Computed values

Compound  Symmetry  Case  Method  Remark  Nitrogen-14 hyperfine interaction tensor eigenvalue closest to zero [MHz]  Intermediate-magnitude principal value of the ¹⁴N hyperfine tensor [MHz]  Largest-magnitude principal value of the ¹⁴N hyperfine tensor [MHz]  Part of the ¹⁴N hyperfine constant a_iso due to core-electron spin polarization [MHz]
beta-trisilicon tetranitride  P63/m, hexagonal  N self-interstitial, charge -2, spin 1/2, about C1 symmetry, nucleus: N with 3 Si at 1.70 to 1.83 Å, 2.3 Å from the atom with the most spin  HSE06  this charge is never the stable one  1.31  1.44  16.6  -4.89